| compound | symmetry | method | net spin moment [Bohr magnetons per atom] |
|---|---|---|---|
| V2O3 | Ia-3 | PBE | 0.80 |